We ran DFT-HSE06 on a pair made of Sc at the Si position and P at the Si position (Sc_Si–P_Si) in 4H-silicon carbide (4H polytype, charge +1, spin 1/2, on the quasi-cubic site of Si and the quasi-cubic site of Si, about C1 symmetry, nucleus: Sc with 5 C at 2.09 to 2.93 Å, part of the defect, 2.15 Å from the atom with the most spin) (remark: not checked against measurements) and found that its eQV_zz/h at the ⁴⁵Sc nucleus is -12.3 MHz and its asymmetry parameter η is 0.52.